Simulation summary

## tetragonal MnRuSe$_{2}$ in P$\bar{4}$m2
rVV10 results
min. optical phonon freq. at Γ (imag. as negative): 90.86 cm-1

## tetragonal Mg$_{6}$AuZn in I4/mmm
MACE-MPA-0 (machine-learned potential) results
min. optical phonon freq. at Γ (imag. as negative): 48.06 cm-1

## orthorhombic Ag$_{2}$Cu$_{7}$Al$_{3}$ in Imm2
EAM (force field) results
min. optical phonon freq. at Γ (imag. as negative): 56.64 cm-1

## Cd3ZnS3Se in Cm
SevenNet-l3i5+D3(BJ) (machine-learned potential) results
min. optical phonon freq. at Γ (imag. as negative): 31.02 cm-1

## trigonal Mg$_{2}$ScPd$_{2}$ in P$\bar{3}$m1
PET-OMAD-S (machine-learned potential) results
min. optical phonon freq. at Γ (imag. as negative): 118.7 cm-1

## rhombohedral BaIrRh$_{2}$In$_{4}$ in R$\bar{3}$m
PET-OMat-S (machine-learned potential) results
min. optical phonon freq. at Γ (imag. as negative): 59.69 cm-1

## orthorhombic AlAsO$_{4}$ in Cmmm
MACE-MPA-0 (machine-learned potential) results
min. optical phonon freq. at Γ (imag. as negative): 172.5 cm-1

## trigonal CoAuAgSn$_{2}$ in P3m1
GGA-PBEsol results
min. optical phonon freq. at Γ (imag. as negative): 72.50 cm-1

## BaInP in P4/nmm
PET-OMAD-S (machine-learned potential) results
min. optical phonon freq. at Γ (imag. as negative): 28.06 cm-1

## monoclinic Cs$_{2}$BaSn$_{2}$S$_{4}$ in C2/m
GGA-PBEsol results
min. optical phonon freq. at Γ (imag. as negative): 24.17 cm-1

## tetragonal Ta$_{4}$NbIr$_{5}$ in P4/mmm
GGA-PBEsol results
min. optical phonon freq. at Γ (imag. as negative): 46.30 cm-1

## orthorhombic BaAg$_{2}$VS$_{4}$ in I222
PET-OMat-S (machine-learned potential) results
min. optical phonon freq. at Γ (imag. as negative): 34.22 cm-1